First-principles data

molybdenum disilicide (MoSi2) (space group I4/mmm), hydrogen trapped by the silicon vacancy by r2SCAN+rVV10 on rescaled r2SCAN geometries (remark: not checked against measurements) => common logarithm of the vacancy content per matrix atom that puts half of the H in H–vacancy complexes at 100 °C -23.4, common logarithm of the vacancy content per matrix atom that puts half of the H in H–vacancy complexes at 400 °C -13.2, common logarithm of the vacancy content per matrix atom that puts half of the H in H–vacancy complexes at 800 °C -8.6
tungsten disilicide (WSi2) (space group I4/mmm), hydrogen trapped by the silicon vacancy by PBEsol on rescaled r2SCAN geometries (remark: not checked against measurements) => common logarithm of the vacancy content per matrix atom that puts half of the H in H–vacancy complexes at 100 °C -23.2, common logarithm of the vacancy content per matrix atom that puts half of the H in H–vacancy complexes at 400 °C -13.1, common logarithm of the vacancy content per matrix atom that puts half of the H in H–vacancy complexes at 800 °C -8.5